crystal & system & method & remark & result \\
\hline
bare Cu(111) slab & reaction Ru(tmm)(CO)3 → Ru(tmm)(CO)2* + CO* (Ru(tmm)(CO)3 = tricarbonyl(trimethylenemethane)ruthenium) at a full inhibitor layer of 1-hexene (bound by BuCHCH2 → C6H11* + ½ H2; 2.7 per nm²), 10 Pa gas pressure, 1.48 nm² cell & transition-state theory on optB88-vdW//r2SCAN+rVV10 & not checked against measurements; from a constrained structure, not a true saddle; the inhibitors move aside, over an unknown barrier; the product can fall back, so it assumes a further step that takes 1 s; the top may be a constrained point on the way into the layer; with estimated vibrations & log10 of the net rate per site in s⁻¹, ignoring competing reactions (150 °C) -11.4; log10 of the net rate per site in s⁻¹, ignoring competing reactions (250 °C) -11.8; log10 of the net rate per site in s⁻¹, ignoring competing reactions (350 °C) -12.0 \\
OH-terminated amorphous HfO2 (6.7 OH nm⁻²) & reaction O-H* + HfCl4 → O-HfCl3* + HCl at a full inhibitor layer of aniline (bound by aniline + OH* → C6H6N* + H2O; 4.2 per nm²), less one molecule per cell,, 10 Pa gas pressure, 1.19 nm² cell & transition-state theory on optB88-vdW//r2SCAN+rVV10 & not checked against measurements; from a constrained structure, not a true saddle; one patch of a glass that a learned potential made; the top may be a constrained point on the way into the layer; with estimated vibrations & log10 of the net rate per site in s⁻¹, ignoring competing reactions (150 °C) 4.1; log10 of the net rate per site in s⁻¹, ignoring competing reactions (250 °C) 3.7; log10 of the net rate per site in s⁻¹, ignoring competing reactions (350 °C) 3.1 \\
pristine (100) surface of TiN & reaction MoO2Cl2 → MoO2Cl* + Cl* at a full inhibitor layer of 2,2,6,6-tetramethyl-3,5-heptanedione (enol) (bound by Hthd → C11H19O2* + ½ H2; 1.7 per nm²), 10 Pa gas pressure, 1.78 nm² cell & transition-state theory on optB88-vdW//r2SCAN+rVV10 & not checked against measurements; from a constrained structure, not a true saddle; its electronic state is in doubt; the adsorbed precursor is ionized, so this holds only at about one per cell; the rate leaves out the wait in a deeper state, so may be far too fast; the top may be a constrained point on the way into the layer; with estimated vibrations & log10 of the net rate per site in s⁻¹, ignoring competing reactions (250 °C) 4.2; log10 of the net rate per site in s⁻¹, ignoring competing reactions (400 °C) 4.2; log10 of the net rate per site in s⁻¹, ignoring competing reactions (550 °C) 4.1 \\
bare Ru(0001) slab & reaction [C3H4F3S]* + Hf(NMe2)4 → NMe2* + [C3H4F3S]Hf(NMe2)3 (Hf(NMe2)4 = tetrakis(dimethylamido)hafnium) at a full inhibitor layer of CF3C2H4SH (bound by CF3C2H4SH → C3H4SF3* + ½ H2; 5.7 per nm²), 10 Pa gas pressure, 1.57 nm² cell & transition-state theory on optB88-vdW//r2SCAN+rVV10 & not checked against measurements; a surface atom is drawn up, over an unknown barrier; an inhibitor lifts off the surface, over an unknown barrier; from a constrained structure, not a true saddle; the final products' energy is unknown; with estimated vibrations & log10 of the net rate per site in s⁻¹, ignoring competing reactions (150 °C) -91.0; log10 of the net rate per site in s⁻¹, ignoring competing reactions (250 °C) -74.9; log10 of the net rate per site in s⁻¹, ignoring competing reactions (350 °C) -63.9 \\
methylated amorphous SiO2 (a model of SiOCH), with 2.8 Si-CH3 and 1.4 OH per nm² & reaction Mo(PhEt)2 → Mo(PhEt)* + PhEt (Mo(PhEt)2 = bis(ethylbenzene)molybdenum), 1.45 nm² cell, gas at 10 Pa & transition-state theory on ωB97M-V//r2SCAN+rVV10 & r2SCAN+rVV10 missed its lab check on sticking probabilities; a higher saddle may lie on the way; a lower path may exist; an approximate top, which may be no true saddle; one patch of a glass that a learned potential made; the saddle covers only part of the step; the saddle may be that of another motion; the slab may have a lower form & log10 of the net rate per site in s⁻¹, ignoring competing reactions (150 °C) -21.2; log10 of the net rate per site in s⁻¹, ignoring competing reactions (250 °C) -16.4; log10 of the net rate per site in s⁻¹, ignoring competing reactions (350 °C) -13.3; log10 of the net rate per site in s⁻¹, ignoring competing reactions (450 °C) -11.3 \\
amorphous MoO3 with 4.1 OH per nm² (a model of molybdenum's native oxide), carrying the product of O-H* + MoOF4 → O-MoOF3* + HF & reaction MoOF3* + H2 → MoHF3(OH)*, 1.46 nm² cell, gas at 10 Pa & transition-state theory on rev-vdW-DF2//r2SCAN+rVV10 & not checked against measurements; from a constrained structure, not a true saddle; one patch of a glass that a learned potential made; the precursor's own reaction is doubtful; the product can fall back, so it assumes a further step that takes 1 s; with estimated vibrations & log10 of the net rate per site in s⁻¹, ignoring competing reactions (150 °C) -23.6; log10 of the net rate per site in s⁻¹, ignoring competing reactions (250 °C) -21.0; log10 of the net rate per site in s⁻¹, ignoring competing reactions (350 °C) -19.3; log10 of the net rate per site in s⁻¹, ignoring competing reactions (450 °C) -18.0 \\
amorphous Si3N4, surface groups: 4.3 NH2/nm² + 4.3 NH/nm² & reaction [C5H7O2]* + Ru(C6H6)(chd) → [C5H7O2]Ru(C6H6)* + chd (Ru(C6H6)(chd) = (benzene)(1,3-cyclohexadiene)ruthenium) at a full inhibitor layer of acetylacetone (enol) (bound by Hacac + NH2* → C5H7O2* + NH3; 3.4 per nm²), 10 Pa gas pressure, 1.16 nm² cell & transition-state theory on HSE06-D3(BJ)//r2SCAN+rVV10 & not checked against measurements; from a constrained structure, not a true saddle; its edge-sharing tetrahedra may be unusually reactive; one patch of a glass that a learned potential made; the products lie above the transition state; the slab has a lower form; with estimated vibrations & log10 of the net rate per site in s⁻¹, ignoring competing reactions (150 °C) -30.6; log10 of the net rate per site in s⁻¹, ignoring competing reactions (250 °C) -24.3; log10 of the net rate per site in s⁻¹, ignoring competing reactions (350 °C) -20.3 \\
bare W(110) slab & reaction [C6H5N]H* + Zr(NMe2)4 → [C6H5N]Zr(NMe2)3* + HNMe2 (Zr(NMe2)4 = tetrakis(dimethylamido)zirconium) at a full inhibitor layer of aniline (bound by aniline → C6H6N* + ½ H2; 2.7 per nm²), 10 Pa gas pressure, 1.48 nm² cell & transition-state theory on rev-vdW-DF2//r2SCAN+rVV10 & not checked against measurements; with estimated vibrations & log10 of the net rate per site in s⁻¹, ignoring competing reactions (150 °C) -8.0; log10 of the net rate per site in s⁻¹, ignoring competing reactions (250 °C) -7.8; log10 of the net rate per site in s⁻¹, ignoring competing reactions (350 °C) -7.7 \\
bare Mo(110) slab & reaction MoF6 → MoF4* + F* + F* at a full inhibitor layer of ethanol (bound by EtOH → C2H5O* + ½ H2; 5.9 per nm²), less one molecule per cell,, 10 Pa gas pressure, 1.54 nm² cell & transition-state theory on r2SCAN+rVV10 & not checked against measurements; the inhibitors move aside, over an unknown barrier; the product can fall back, so it assumes a further step that takes 1 s; the reference layer relaxed to a lower form; with estimated vibrations & log10 of the net rate per site in s⁻¹, ignoring competing reactions (250 °C) 2.2; log10 of the net rate per site in s⁻¹, ignoring competing reactions (400 °C) 1.7; log10 of the net rate per site in s⁻¹, ignoring competing reactions (550 °C) 1.4 \\
Si0.5Ge0.5(100) terminated with OH on the Si atom and H on the Ge atom of every dimer, on alternate sides of the row & reaction O-H* + HfCl4 → O-HfCl3* + HCl, 10 Pa gas pressure, 1.22 nm² cell & transition-state theory on optB88-vdW//r2SCAN+rVV10 & r2SCAN+rVV10 missed its lab check on sticking probabilities; one random arrangement of the alloy & log10 of the net rate per site in s⁻¹, ignoring competing reactions (150 °C) 4.1; log10 of the net rate per site in s⁻¹, ignoring competing reactions (250 °C) 4.1; log10 of the net rate per site in s⁻¹, ignoring competing reactions (350 °C) 3.8; log10 of the net rate per site in s⁻¹, ignoring competing reactions (450 °C) 3.5 \\
OH-terminated amorphous Al2O3 (7.2 OH nm⁻²) & reaction O-[C4H12NSi]* + WCl5 → O-WCl4* + [C4H12NSi]Cl at a full inhibitor layer of bis(dimethylamino)dimethylsilane (bound by SiMe2(NMe2)2 + H* → SiC4H12N* + C2H7N; 1.8 per nm²), 10 Pa gas pressure, 1.11 nm² cell & transition-state theory on HSE06-D3(BJ)//r2SCAN+rVV10 & not checked against measurements; from a constrained structure, not a true saddle; one patch of a glass that a learned potential made; the slab has a lower form; the true top may be higher; with estimated vibrations & log10 of the net rate per site in s⁻¹, ignoring competing reactions (250 °C) 4.0; log10 of the net rate per site in s⁻¹, ignoring competing reactions (400 °C) 3.2; log10 of the net rate per site in s⁻¹, ignoring competing reactions (550 °C) 2.4 \\
clean distorted cubic-phase TaN(100) & reaction SiMe2(NMe2)2 → SiMe2(NMe2)* + NMe2* (SiMe2(NMe2)2 = bis(dimethylamino)dimethylsilane), 10 Pa gas pressure, 1.54 nm² cell & transition-state theory on optB88-vdW//r2SCAN+rVV10 & r2SCAN+rVV10 missed its lab check on sticking probabilities; a structure isn't fully relaxed; its electronic state is in doubt; the ideal slab's distortion is peculiar to this cell; the product can fall back, so it assumes a further step that takes 1 s & log10 of the net rate per site in s⁻¹, ignoring competing reactions (150 °C) 1.4; log10 of the net rate per site in s⁻¹, ignoring competing reactions (250 °C) 1.4; log10 of the net rate per site in s⁻¹, ignoring competing reactions (350 °C) 0.7; log10 of the net rate per site in s⁻¹, ignoring competing reactions (450 °C) -1.6 \\